Simulation summary

1. Sc1 Sr1 Te4 Y1 (P2/m), +2.4% isotropic strain within the (001) plane: PBEsol (remark: without LO-TO splitting) top zone-centre optical mode 211 cm-1
2. Mo1 P2 (C2/m): HSE06 (remark: without LO-TO splitting) top zone-centre optical mode 511 cm-1